crystal & space group & case & functional & remark & result \\
\hline
product complex for the gas-phase silylation reaction MoF$_5$ + SiH$_4$ → Mo(SiH$_3$)F$_4$ + HF & - & spin doublet & ωB97X-D3(BJ) & - & r_H–F (bond formed during the reaction) 0.94 angstrom; H-F MBO (bond formed on reaction) 0.92 \\
TiSi$_2$ & #63 & slip on (010) with slip vector [001], slip between atomic layers separated by 1.58 Å, b > c > a & r2SCAN & - & magnitude of the slip vector 3.566 angstrom \\
Al$_5$Y$_3$O$_{12}$ garnet & - & Ta replacing Al, 16a site, CN = 6 (O), d$_{avg}$ = 1.92 Å & DD-RSH-CAM & - & highest stable defect charge state 2 e \\
gas-phase reaction AlH2I → AlI + H2 & - & - & transition-state theory on CCSD(T)//PBE0-D3(BJ) with Lindemann falloff & the same calculation in ωB97M-V missed its lab check on main-group rates & log10(k$_{uni}$/s⁻¹) at 300 °C, 100 Pa N$_2$ buffer gas -15.1 \\
clean W(110) & - & reaction Hf(NMe2)4 → C8H23HfN4* + H* (by C-H scission; Hf(NMe2)4 = tetrakis(dimethylamido)hafnium) at a full inhibitor layer of HCOOH (bound by HCOOH → CHO2* + ½ H2; 7.4 per nm²), less one molecule per cell,, 1.48 nm² supercell & r²SCAN+rVV10 & - & Bader charge of the reacting W atom at the transition state 0.20 e; Bader charge of the reacting C atom at the transition state 0.51 e; Bader charge of the reacting H atom at the transition state -0.34 e \\
anatase TiO2 & I41/amd & F on O's site next to a vacancy of Ti, in its lowest form at each charge & DD-r²SCAN & not checked against measurements & lowest principal value of the defect elastic dipole, q = -3, Fermi energy at the valence-band maximum (expansion positive) -3.0 eV; P$_2$ (principal elastic dipole components ordered P$_1$ ≤ P$_2$ ≤ P$_3$, positive = expansive), q = -3, E$_F$ = E$_{VBM}$ 12.2 eV; maximum principal elastic dipole, charge -3, E$_F$ − E$_{VBM}$ = 0 (positive for expansion) 13.1 eV \\
TiN(001)/a-HfO$_2$/TiN(001) stack with 5.2 extra O atoms per nm² & - & O atom (bonded to 2 Ti at 1.85 to 2.08 Å and 1 Hf at 2.06 Å; 2.4 Å from the defect's centre; 1.5 Å outside the electrode's outer plane) at interstitial F (2.5 Å into the amorphous HfO2 from the electrode's outer plane) in a stack & r²SCAN ΔSCF & atoms' shifts narrowly missed their lab check; one small model of the interface; the stack has a lower, rebuilt form; includes a wider rearrangement of the stack; atoms move off their sites & ΔE$_B$(O 1s) relative to the same atom in the defect-free system -0.74 eV \\
AlRh & #221 & Rh-site vacancy at the (110)-plane antiphase boundary, 1/2[1$\bar{1}$1] shift, after a sideways translation away from the ideal geometry & r2SCAN & - & relaxation volume far from the fault -4.3 Å3 \\
InGaZnO$_4$ in a low-density amorphous state at 5.24 g/cm³ & - & O atom (bonded to 1 In and 2 Zn; 2.64 Å from the defect) at interstitial H (charge -1; as H on metal; nearest metals In at 1.9 Å, In at 2.1 Å, Ga at 3.1 Å, Zn at 3.3 Å and Zn at 3.5 Å) & HSE06 on r²SCAN geometries & such values missed their lab check; a learned potential made the glass; usually not the lowest form at this charge & ¹⁷O quadrupolar coupling constant C_Q 5.17 MHz \\
diffusion of the Al vacancy along the metastable form of the Σ5 (310)[001] symmetric tilt grain boundary in θ-CuAl2 & - & - & RPBE & not checked against measurements; metastable, as the host can rebuild around the defect & barrier height for diffusive migration along [001] 0.48 eV; barrier height for diffusive migration along [1$\bar{3}$0] 0.79 eV; minimum migration barrier over directions, relative to the bulk value -0.04 eV; migration barrier in the easiest direction minus the bulk's, plus the segregation energy -0.97 eV \\
β-Ga$_2$O$_3$ & #12 & Li replacing Ga, Ga site with 6 O ligands, mean bond length 2.00 Å, net spin moment 1 μB when the charge is -1 and 0 μB when it is -2, metastable geometry at charge -1 & HSE06 & such barriers missed their lab check, and real ones can be far lower & classical thermal barrier for electron capture from the 1D configuration-coordinate model, starting charge state -1 0.41 eV; Marcus barrier for electron capture in charge state -1 0.79 eV \\
0.25 ML O(hcp)/Ru(0001)-(2×2) & - & surface Ru atom (bonded to O and 9 Ru, and to 2 C and Ru of the adsorbate; 1.0 Å below the adsorbate-free surface's top heavy atom; one of 3 alike) beside intact adsorbed tricarbonyl(1,3-cyclohexadiene)ruthenium, θ = 0.99 nm⁻² & r²SCAN ΔSCF on r²SCAN+rVV10 geometries & its lab check passed, but had no case like this & ruthenium 3d5/2 electron binding energy below the Fermi level after calibration against a single experimental peak 280.20 eV; Ru 3d5/2 CLS relative to the substrate component 0.20 eV; initial-state component of the Ru 3d5/2 binding energy shift with respect to the substrate line 0.23 eV; final-state relaxation term in BE(Ru 3d5/2) − BE(substrate Ru 3d5/2) -0.03 eV \\
low quartz (SiO$_2$) & - & C replacing O next to C replacing O, charge -1, spin 1/2, about C1 symmetry, nucleus: O with 2 Si at 1.60 to 1.65 Å, 2.86 Å from the atom with the most spin & DD-PBE0 on HSE06 geometries & - & isotropic ¹⁷O HFCC -11.4 MHz; A$_{dip}$(¹⁷O) (A∥ = A$_{iso}$ + 2A_dip) -3.61 MHz; ¹⁷O NQCC -5.04 MHz; local spin population from Voronoi analysis 0.022 electrons \\
Al(CH$_3$)$_3$Cl(ads) → Al(CH$_3$)$_3$(ads) + Cl(ads) on NiAl(110) with mixed Al/Ni termination & - & - & harmonic transition-state theory on RPBE//rev-vdW-DF2 & only an estimate, as no saddle converged & decadic logarithm of the forward rate coefficient in s⁻¹ at 200 °C 11.8; decadic logarithm of the forward rate coefficient in s⁻¹ at 300 °C 12.0; decadic logarithm of the forward rate coefficient in s⁻¹ at 400 °C 12.2; common logarithm of the rate constant of the back reaction in s⁻¹ per site, at 300 °C and unit coverages 13.1 \\
freestanding ZrO$_2$ membrane with (101) faces and 8 cation layers, derived from the polar oIII polymorph (Pca2_1) & - & polar axis: c, substitution: O → NH, number per face per cell: 3, cell area: 37 Å², face labels: by as-cut polarization & HSE06 on r²SCAN+rVV10 geometries & not checked against measurements & E$_{rel}$ of the parent crystal (reference: bulk monoclinic P21/c) 62.7 meV per cation \\
In4AsP3 & P-43m & interstitial Cl, an ordered alloy & r²SCAN+rVV10 with HSE06 band edges & a lower state may be missing & E(+/-) - E$_{VBM}$ 0.87 eV; E$_{CBM}$ - E(+/-) 0.28 eV \\